Computed values

Calculations on the (11-20) surface of PbSbAsO6 (P312) (10.4 Å film) with DFT-r2SCAN (remark: doubtful: it includes the strain energy of another functional's geometry) yield a surface energy σ of 0.9 J m-2.